Computed values

Within r²SCAN, an O atom (bonded to 1 In, 1 Ga and 2 Zn; to 1 In, 1 Ga and 1 Zn without the defect; 3.16 Å from the defect) at interstitial H (charge -1; as a hydroxyl; nearest metals Ga at 2.4 Å, Ga at 2.4 Å, Zn at 2.5 Å, In at 3.1 Å and In at 3.2 Å) in InGaZnO4 quenched into the amorphous state at 3 K ps⁻¹ (remark: such values missed their lab check; a learned potential made the glass; metals trap two of the electrons, and in HSE06 such forms are almost never as stable as charge +1; includes a lasting rearrangement of the glass) is found to have an electric quadrupole coupling constant C_Q of the O-17 nucleus of -2.47 MHz and a quadrupolar asymmetry parameter ηQ of 0.80.